Calculated properties

We ran r2SCAN meta-GGA on Ca substituting for Al at the (10-14) twin boundary in corundum Al2O3 (charge state -1, one solute atom per 0.67 nm²) (remark: not checked against measurements; no finite-size charge correction; the two grains differ in potential) and found that its segregation energy from a substitutional site in bulk Al2O3 (negative if bound) (most stable site) is -1.99 eV.